At the HSE06 + spin-orbit coupling level, La2PtO4 in Cmce shows a relaxation-time-normalized electrical conductivity of the undoped crystal parallel to the a axis at 900 K of 1.9e-06 ×10¹⁸ per Ω m s, a relaxation-time-normalized electrical conductivity of the undoped crystal parallel to the b axis at 900 K of 0.00040 ×10¹⁸ per Ω m s and an intrinsic c-axis conductivity per unit relaxation time (σc/τ) at T = 900 K of 0.00040 ×10¹⁸ per Ω m s.